{"compound": "Cu2CdSnSeTe3", "space_group": "Cm", "method": "AM05", "remark": "doubtful: it includes the strain energy of another functional's geometry", "energy of formation [eV per atom]": -0.22}
{"compound": "Sn4Ge7Si", "space_group": "P3m1, #156", "system": "biaxially strained by -1% in the (0001) plane", "method": "r²SCAN", "lattice constant a [Å]": 4.144, "lattice constant c [Å]": 21.03, "density [g/cm³]": 5.370, "mean distance to the nearest neighbour [Å]": 2.538, "shortest distance from Sn to its first shell of neighbours [Å]": 2.585, "longest distance from Sn to its first shell of neighbours [Å]": 2.730}
{"compound": "FePb2", "space_group": "P42/mnm", "method": "BEEF-vdW", "remark": "not the ground state", "net moment [μB per atom]": 0.54}
{"compound": "strontium platinum silver nitride (Sr2PtAgN)", "space_group": "P4/mmm, #123", "method": "r²SCAN", "density of states within about 0.2 eV of the Fermi level [states/eV per atom]": 0.379, "Drude plasma energy (in the basal plane) [eV]": 3.188, "resistivity times mean free path, ρλ (mean over directions) [10⁻¹⁶ Ω m²]": 21.29, "resistivity times mean free path, ρλ (in the basal plane) [10⁻¹⁶ Ω m²]": 31.93, "resistivity times mean free path, ρλ (along c) [10⁻¹⁶ Ω m²]": 12.77}
{"compound": "Ga4BP4Sb", "space_group": "R3m, #160", "system": "pressure: 3 GPa", "method": "HSE06", "volume [Å³ per atom]": 19.5}
{"compound": "MgCd2SeTe2", "space_group": "Cm, #8", "system": "pressure: 8 GPa", "method": "evGW0@PBEsol", "theoretical band gap [eV]": 2.38}
{"compound": "In2Ga2S3Se", "space_group": "R3m", "method": "HSE06+D3(BJ)", "theoretical band gap [eV]": 1.69}
{"compound": "Cs3SO4F", "space_group": "P-43m", "method": "vdW-DF2", "shear modulus (Hill average) [GPa]": 12.96, "Young's modulus (Hill average) [GPa]": 34.35, "elastic constant C11 [GPa]": 49.03, "elastic constant C12 [GPa]": 24.69, "elastic constant C44 [GPa]": 13.51}
{"compound": "Hf-Cu-Zn compound HfCuZn4", "space_group": "P6/mmm, #191", "system": "lattice fixed to that of HfPdZn4", "method": "r²SCAN", "mean distance to the nearest neighbour [Å]": 2.595, "mean distance from the Cu site to its 14 nearest neighbours [Å]": 2.826}
{"compound": "NbAuLi", "space_group": "Cmme", "method": "LDA", "density of states within about 0.2 eV of the Fermi level [states/eV per atom]": 0.475}
{"compound": "Li6PO5F", "space_group": "F-43m, #216", "method": "DSH", "theoretical smallest direct gap [eV]": 10.14}
{"compound": "Mn-Sn-Al compound Mn3Sn2Al", "space_group": "Cmmm, #65", "method": "r²SCAN", "remark": "not the ground state", "volume [Å³ per atom]": 17.4}
{"compound": "Mg-Y-Pd-Ag compound MgYPdAg", "space_group": "F-43m, #216", "method": "LDA", "density of states within about 0.2 eV of the Fermi level [states/eV per atom]": 0.644, "mean Fermi velocity [10⁵ m/s]": 5.959}
{"compound": "L12 FeCu3", "method": "r²SCAN", "remark": "not the ground state", "density of states within about 0.2 eV of the Fermi level [states/eV per atom]": 1.197, "mean Fermi velocity [10⁵ m/s]": 2.326, "spin polarisation near the Fermi level [%]": -73.83, "largest spin moment on one atom [μB]": 3.069}
{"compound": "iridium nickel germanide (IrNiGe4)", "space_group": "P4/mmm, #123", "method": "r²SCAN", "volume [Å³ per atom]": 16.2}
{"compound": "silver mercury gallium selenide (AgHg2GaSe4)", "space_group": "I-42m, #121", "method": "PET-OMat-S (machine-learned potential)", "shear modulus (Hill average) [GPa]": 15.62, "Young's modulus (Hill average) [GPa]": 42.00, "elastic constant C11 [GPa]": 57.98, "elastic constant C12 [GPa]": 39.35, "elastic constant C13 [GPa]": 38.72, "elastic constant C33 [GPa]": 54.62}
{"compound": "ordered Sc0.6In0.2Ga0.2N", "space_group": "Imm2, #44", "method": "HSE06", "energy of formation [eV per atom]": -1.17}
{"compound": "Ti5Fe", "space_group": "P4/mmm", "method": "r²SCAN", "density of states within about 0.2 eV of the Fermi level [states/eV per atom]": 1.123}
{"compound": "zirconium tin platinum selenide (ZrSnPt3Se10)", "space_group": "P3m1, #156", "system": "pressure: 3 GPa", "method": "r2SCAN+D3(BJ)", "remark": "without LO-TO splitting", "top optical phonon [cm⁻¹]": 273}
{"compound": "Ba-Al-Zn-Ga compound BaAlZn2Ga2", "space_group": "P-3m1, #164", "method": "PBEsol", "remark": "doubtful", "density of states within about 0.2 eV of the Fermi level [states/eV per atom]": 0.459}
{"compound": "MoSTe", "space_group": "R3m, #160", "system": "biaxially strained by -1% in the (0001) plane", "method": "B1WC", "theoretical band gap [eV]": 1.18}
{"compound": "Ir-Pt-Cu compound IrPtCu2", "space_group": "P4mm, #99", "method": "PET-OMat-S (machine-learned potential)", "shear modulus (Hill average) [GPa]": 85.69, "Young's modulus (Hill average) [GPa]": 225.2, "elastic constant C11 [GPa]": 345.8, "elastic constant C12 [GPa]": 130.5, "elastic constant C13 [GPa]": 167.6, "elastic constant C33 [GPa]": 223.7}
{"compound": "rubidium potassium oxide (RbKO)", "space_group": "F-43m, #216", "method": "HSE06", "energy of formation [eV per atom]": -0.93}
{"compound": "Nb-In compound Nb5In", "space_group": "P4/mmm, #123", "method": "rev-vdW-DF2", "theoretical band gap [eV]": 0.00}
{"compound": "Rb3TeF", "space_group": "Pm-3m", "method": "r²SCAN", "volume [Å³ per atom]": 33.8}
{"compound": "Al4PN3", "space_group": "Pm-3m, #221", "method": "HISS", "hole mass (harmonic mean over directions) [m_e]": 0.428, "shear modulus (Hill average) [GPa]": 176.6, "Young's modulus (Hill average) [GPa]": 416.4, "highest zone-centre vibration of the computed cell [cm⁻¹]": 734.1, "Poisson's ratio (Hill average)": 0.179, "longitudinal speed of sound in a polycrystal [km/s]": 11.05}
{"compound": "MoMnIrNi", "space_group": "Pmmm", "method": "r2SCAN-L", "remark": "doubtful: it includes the strain energy of another functional's geometry", "energy of formation [eV per atom]": -0.17}
{"compound": "In6NP2As3", "space_group": "P3m1", "system": "-2% biaxial strain in the (0001) plane", "method": "N12", "energy relative to the unstrained cell [meV/atom]": 8.723, "mean in-plane stress, positive in tension [GPa]": -2.737}
{"compound": "ordered ZnSe0.25S0.5Te0.25", "space_group": "I-4, #82", "method": "r²SCAN", "mean electron mass [electron masses]": 0.16}
{"compound": "ordered Sc2S2Te0.5Se0.5", "space_group": "C2/m, #12", "method": "HSE06", "lowest optical phonon at the zone centre (negative if imaginary) [cm⁻¹]": 25.22}
{"compound": "indium aluminum selenide (InAlSe3)", "space_group": "C2/m, #12", "method": "r2SCAN+D3(BJ)", "energy of formation [eV per atom]": -0.76}
{"compound": "ordered BaAuAgSn0.5Ge1.5", "space_group": "C2, #5", "method": "PET-OMat-S (machine-learned potential)", "bulk modulus [GPa]": 56}